DFT results

r²SCAN+rVV10 shifted to the HSE06 gap gives C12H18Cl4N2OZn (space group P-1) a photon energy hν at the 1 per micron onset of direct absorption of 5.49 eV, a calculated offset of the absorption onset above the band gap of 0.08 eV, a photon energy hν at the 10 per micron onset of direct absorption of 5.70 eV, a direct absorption coefficient at 589 nm of 0.00 per μm and a limiting efficiency of a 0.5-micrometre-thick solar cell based on the direct absorption spectrum of 0.0 %.
r²SCAN shifted to the HSE06 gap predicts that Sr2NbWN5 (space group Cmc21, no. 36) has a photon energy hν at the 1 per micron onset of direct absorption of 3.18 eV, a calculated offset of the absorption onset above the band gap of 0.17 eV, a photon energy hν at the 10 per micron onset of direct absorption of 3.40 eV, a direct absorption coefficient at 589 nm of 0.00 per μm and a limiting efficiency of a 0.5-micrometre-thick solar cell based on the direct absorption spectrum of 2.8 %.